formula	space group	method	mean interatomic distance between hafnium and its 12 nearest neighbouring atoms [angstrom]
HfZrW3Ti3Si8	Pmm2	PBE	2.906